Simulation summary

| Formula | Space group | Functional | Magnetic moment per atom [μ_B/atom] |
|---|---|---|---|
| tetragonal CaCuSn₃ | I4mm | r2SCAN+rVV10 | 0.0 |